First-principles data

Formula & Symmetry & System & Theory & Result \\
\hline
Ca$_6$Cu$_2$Sn$_7$ & C2/m & (010) face, outermost layer Ca$_6$Cu$_2$Sn$_7$, subsurface Ca$_6$Cu$_2$Sn$_7$ & r2SCAN & outer atoms move out from slab middle (Ca) -0.08 Å; outer atoms move out from slab middle (Cu) -0.25 Å \\
Sm$_3$Tl$_5$ & Cmcm & (110) face, outermost layer Tl, subsurface Tl and 2 Sm & r2SCAN & outer atoms move out from slab middle (Tl) 0.12 Å \\
HfTiN2 & R-3m & (0001) surface, ending in half a plane of Ti over N & r2SCAN & outer atoms move out from slab middle (Ti) -0.28 Å \\
ZnSeO4·H2O & C2/c & (111) surface, ending in H over H, O, O and O & r2SCAN & outer atoms move out from slab middle (H) -0.01 Å \\
ScTi$_2$ & Cmcm & (110) face, outermost layer Ti, subsurface Sc & r2SCAN & outer atoms move out from slab middle (Ti) -0.13 Å \\
MgCrO$_4$ & C2/m & (110) face, outermost layer O, subsurface O and Mg & r2SCAN & outer atoms move out from slab middle (O) -0.10 Å \\
FeCo$_5$Al$_6$ & Cmmm & (100) face, outermost layer FeCo$_5$Al$_6$, subsurface FeCo$_5$Al$_6$ & r2SCAN & outer atoms move out from slab middle (Fe) 0.14 Å; outer atoms move out from slab middle (Co) 0.00 Å; outer atoms move out from slab middle (Al) 0.05 Å \\
BaSrVF$_6$ & P$\bar{3}$1c & (10$\bar{1}$0) face, outermost layer Sr (out of SrVF$_2$), subsurface 2 F, VF$_2$ (out of SrVF$_2$) and 2 F & r²SCAN+U & outer atoms move out from slab middle (Sr) -0.18 Å \\
BaCu(SeO$_3$)$_2$ & C2/c & (100) face, outermost layer O, subsurface Se & r2SCAN & outer atoms move out from slab middle (O) -0.24 Å \\
KNaGeO$_3$ & Pna2$_1$ & (110) face, outermost layer Na, subsurface KO & r2SCAN & outer atoms move out from slab middle (Na) -0.23 Å \\
andalusite (Al$_2$SiO$_5$) & - & (010) face, outermost layer AlO$_2$ (out of AlO$_4$), subsurface half a plane of Si, 2 O (out of AlO$_4$) and O & r2SCAN & outer atoms move out from slab middle (Al) -0.41 Å; outer atoms move out from slab middle (O) 0.10 Å \\
ErPtAl & Pnma & (101) face, outermost layer ErPt, subsurface Er & r2SCAN & outer atoms move out from slab middle (Pt) -0.26 Å; outer atoms move out from slab middle (Er) -0.08 Å \\